Simulation summary

Crystal  System  Functional  Remark  Shortest B–Cl bond length [Å]  Longest B–Cl bond [Å]  Distance from adsorbate B to the bonded surface O atom [Å]  Perpendicular height above the outermost heavy atom of the adsorbate-free substrate [Å]
wurtzite (B4) ZnO with a bare (10-10) surface  B atom (in BCl2; bonded to 2 Cl, and to O of the surface) of reacted BCl3 (split into BCl2 (on O and Zn) and Cl (on Zn)), coverage 0.75 per nm²  r²SCAN+rVV10  other products may be lower  1.75  1.82  1.33  1.4